DFT-r2SCAN predicts that K7CaGd2B15O30 in R32 has a 300 K effective density of valence-band states NV of 4.3e+20 cm^-3, an E(VB) − E(VB−1) in the spin channel of the valence-band maximum of 0.01 eV and an energy spacing ΔE between the α- and β-spin valence-band tops of 0.11 eV.

r2SCAN+U predicts that SnV2(P2O7)2 in P1, #1 has a 300 K effective density of valence-band states NV of 2.1e+20 cm^-3, an E(VB) − E(VB−1) in the spin channel of the valence-band maximum of 0.11 eV and an energy spacing ΔE between the α- and β-spin valence-band tops of 1.45 eV.

r2SCAN+rVV10 gives Pu2I2Cl3 in C2/m, #12 a 300 K effective density of valence-band states NV of 1.4e+21 cm^-3, an E(VB) − E(VB−1) in the spin channel of the valence-band maximum of 0.00 eV and an energy spacing ΔE between the α- and β-spin valence-band tops of 2.06 eV.

r2SCAN+U predicts that V2O3F in Amm2, #38 has a 300 K effective density of valence-band states NV of 4.7e+19 cm^-3, an E(VB) − E(VB−1) in the spin channel of the valence-band maximum of 0.24 eV and an energy spacing ΔE between the α- and β-spin valence-band tops of 1.78 eV.

r2SCAN+U predicts that AgNi2F6 in P-1, #2 has a 300 K effective density of valence-band states NV of 1.6e+20 cm^-3, an E(VB) − E(VB−1) in the spin channel of the valence-band maximum of 0.08 eV and an energy spacing ΔE between the α- and β-spin valence-band tops of 0.21 eV.

r2SCAN+U+rVV10 predicts that Cr3SeI6Br in P3m1, #156 has a 300 K effective density of valence-band states NV of 1.5e+20 cm^-3, an E(VB) − E(VB−1) in the spin channel of the valence-band maximum of 0.00 eV and an energy spacing ΔE between the α- and β-spin valence-band tops of 0.09 eV.

r2SCAN+U predicts that Pb2MnAlO2(BO3)2 in P21/c, #14 has a 300 K effective density of valence-band states NV of 6.5e+19 cm^-3, an E(VB) − E(VB−1) in the spin channel of the valence-band maximum of 0.45 eV and an energy spacing ΔE between the α- and β-spin valence-band tops of 0.97 eV.

r2SCAN+U predicts that Cs2KMnF6 in I4/mmm, #139 has a 300 K effective density of valence-band states NV of 9.3e+20 cm^-3, an E(VB) − E(VB−1) in the spin channel of the valence-band maximum of 1.67 eV and an energy spacing ΔE between the α- and β-spin valence-band tops of 2.10 eV.

r2SCAN+U+rVV10 gives CsNiCoCl6 in P312, #149 a 300 K effective density of valence-band states NV of 4.8e+20 cm^-3, an E(VB) − E(VB−1) in the spin channel of the valence-band maximum of 0.00 eV and an energy spacing ΔE between the α- and β-spin valence-band tops of 0.27 eV.

r2SCAN+U predicts that RbCoFeF6 in P-1, #2 has a 300 K effective density of valence-band states NV of 7e+20 cm^-3, an E(VB) − E(VB−1) in the spin channel of the valence-band maximum of 0.11 eV and an energy spacing ΔE between the α- and β-spin valence-band tops of 0.02 eV.

DFT-r2SCAN predicts that Ba2CaCuSb2F14 in C2/c, #15 has a 300 K effective density of valence-band states NV of 4.3e+20 cm^-3, an E(VB) − E(VB−1) in the spin channel of the valence-band maximum of 0.00 eV and an energy spacing ΔE between the α- and β-spin valence-band tops of 0.01 eV.

r2SCAN+rVV10 gives C4H8CaO10P2 in P2/c, #13 a 300 K effective density of valence-band states NV of 2.7e+21 cm^-3 and a VB1–VB2 splitting of 0.00 eV.

r2SCAN+U predicts that BiCr3(BO3)4 in R32, #155 has a 300 K effective density of valence-band states NV of 2.2e+19 cm^-3, an E(VB) − E(VB−1) in the spin channel of the valence-band maximum of 0.19 eV and an energy spacing ΔE between the α- and β-spin valence-band tops of 0.82 eV.

r2SCAN+U gives Rb2U3MoO12 in C2/m a 300 K effective density of valence-band states NV of 3.4e+19 cm^-3, an E(VB) − E(VB−1) in the spin channel of the valence-band maximum of 0.06 eV and an energy spacing ΔE between the α- and β-spin valence-band tops of 1.38 eV.

r2SCAN+U gives SnVO4 in Cmmm, #65 a 300 K effective density of valence-band states NV of 1.3e+20 cm^-3, an E(VB) − E(VB−1) in the spin channel of the valence-band maximum of 1.19 eV and an energy spacing ΔE between the α- and β-spin valence-band tops of 0.74 eV.

r2SCAN+rVV10 predicts that Na2USnTe4 in P2/m, #10 has a 300 K effective density of valence-band states NV of 8.3e+18 cm^-3, an E(VB) − E(VB−1) in the spin channel of the valence-band maximum of 0.56 eV and an energy spacing ΔE between the α- and β-spin valence-band tops of 0.07 eV.

r2SCAN+rVV10 predicts that KHfCl14 in P1, #1 has a 300 K effective density of valence-band states NV of 7e+20 cm^-3, an E(VB) − E(VB−1) in the spin channel of the valence-band maximum of 0.01 eV and an energy spacing ΔE between the α- and β-spin valence-band tops of 0.00 eV.

DFT-r2SCAN gives CaCuHg2F8 in P-1, #2 a 300 K effective density of valence-band states NV of 9.5e+20 cm^-3, an E(VB) − E(VB−1) in the spin channel of the valence-band maximum of 0.35 eV and an energy spacing ΔE between the α- and β-spin valence-band tops of 0.24 eV.

r2SCAN+U gives MgNiSnO(PO4)2 in Pnma a 300 K effective density of valence-band states NV of 1.7e+20 cm^-3, an E(VB) − E(VB−1) in the spin channel of the valence-band maximum of 0.00 eV and an energy spacing ΔE between the α- and β-spin valence-band tops of 0.64 eV.

r2SCAN+U gives CuMgMn4O8 in P1 a 300 K effective density of valence-band states NV of 1.8e+20 cm^-3, an E(VB) − E(VB−1) in the spin channel of the valence-band maximum of 0.24 eV and an energy spacing ΔE between the α- and β-spin valence-band tops of 0.22 eV.

r2SCAN+rVV10 gives BaNpCl6 in R-3 a 300 K effective density of valence-band states NV of 1.1e+21 cm^-3, an E(VB) − E(VB−1) in the spin channel of the valence-band maximum of 0.00 eV and an energy spacing ΔE between the α- and β-spin valence-band tops of 1.11 eV.

r2SCAN+U predicts that CrW3(PO4)6 in P1, #1 has a 300 K effective density of valence-band states NV of 3.8e+20 cm^-3, an E(VB) − E(VB−1) in the spin channel of the valence-band maximum of 0.10 eV and an energy spacing ΔE between the α- and β-spin valence-band tops of 0.92 eV.

DFT-r2SCAN predicts that Li8AmO6 in R-3, #148 has a 300 K effective density of valence-band states NV of 1.7e+20 cm^-3, an E(VB) − E(VB−1) in the spin channel of the valence-band maximum of 0.50 eV and an energy spacing ΔE between the α- and β-spin valence-band tops of 1.93 eV.

r2SCAN+U gives NiTi4(PO4)6 in R-3, #148 a 300 K effective density of valence-band states NV of 1e+20 cm^-3, an E(VB) − E(VB−1) in the spin channel of the valence-band maximum of 0.14 eV and an energy spacing ΔE between the α- and β-spin valence-band tops of 0.01 eV.

r2SCAN+U gives cobalt hydroxybromide (Co2(OH)3Br) in C2/m, #12 a 300 K effective density of valence-band states NV of 4.8e+19 cm^-3, an E(VB) − E(VB−1) in the spin channel of the valence-band maximum of 0.34 eV and an energy spacing ΔE between the α- and β-spin valence-band tops of 0.41 eV.

DFT-r2SCAN gives potassium hexafluorotechnetate(IV) (K2TcF6) in P42/mnm, #136 a 300 K effective density of valence-band states NV of 2.4e+21 cm^-3, an E(VB) − E(VB−1) in the spin channel of the valence-band maximum of 0.00 eV and an energy spacing ΔE between the α- and β-spin valence-band tops of 2.70 eV.

r2SCAN+rVV10 predicts that RbEuSb in P4/nmm, #129 has a 300 K effective density of valence-band states NV of 6e+21 cm^-3, an E(VB) − E(VB−1) in the spin channel of the valence-band maximum of 0.00 eV and an energy spacing ΔE between the α- and β-spin valence-band tops of 1.08 eV.

DFT-r2SCAN gives Fr2AmF8 in I4/mmm, #139 a 300 K effective density of valence-band states NV of 5.5e+20 cm^-3, an E(VB) − E(VB−1) in the spin channel of the valence-band maximum of 0.00 eV and an energy spacing ΔE between the α- and β-spin valence-band tops of 0.11 eV.

DFT-r2SCAN gives CuMg2V2O8 in P21/c, #14 a 300 K effective density of valence-band states NV of 1.5e+21 cm^-3, an E(VB) − E(VB−1) in the spin channel of the valence-band maximum of 0.00 eV and an energy spacing ΔE between the α- and β-spin valence-band tops of 0.10 eV.

r2SCAN+U gives Mn5O8 in C2/m, #12 a 300 K effective density of valence-band states NV of 1.3e+20 cm^-3, an E(VB) − E(VB−1) in the spin channel of the valence-band maximum of 0.30 eV and an energy spacing ΔE between the α- and β-spin valence-band tops of 0.14 eV.

DFT-r2SCAN gives YbRe3O12 in P63/m, #176 a 300 K effective density of valence-band states NV of 1e+21 cm^-3, an E(VB) − E(VB−1) in the spin channel of the valence-band maximum of 0.00 eV and an energy spacing ΔE between the α- and β-spin valence-band tops of 0.03 eV.

r2SCAN+U predicts that Fe5O4F8 in Cmmm, #65 has a 300 K effective density of valence-band states NV of 1.5e+20 cm^-3, an E(VB) − E(VB−1) in the spin channel of the valence-band maximum of 0.29 eV and an energy spacing ΔE between the α- and β-spin valence-band tops of 0.06 eV.